* Ti2MnNiIr2Ga2 [P-4m2]: r2SCAN meta-GGA atomic volume 13.9 Å³ per atom
* CsZnInCl4 [P2_1/m]: r2SCAN+rVV10 atomic volume 29.6 Å³ per atom
* PmPuN2I [P2_1/m]: r2SCAN meta-GGA atomic volume 23.6 Å³ per atom
* Yb(OH)3 [R-3]: r2SCAN meta-GGA atomic volume 9.8 Å³ per atom